First-principles data

H_i in a melt-quenched a-InGaZnO4 model, dT/dt = -270 K/ps during the quench, sample #3, 168 atoms | DD-PBE0 + transition-state theory with r2SCAN prefactors (remark: a learned potential made the glass; the activation energy is too high, to judge by measurements) | base-10 logarithm of the defect diffusivity in cm²/s at 100 °C in the +1 charge state -22.6 | base-10 logarithm of the defect diffusivity in cm²/s at 200 °C in the +1 charge state -18.0 | base-10 logarithm of the defect diffusivity in cm²/s at 300 °C in the +1 charge state -15.1 | base-10 logarithm of the defect diffusivity in cm²/s at 400 °C in the +1 charge state -13.0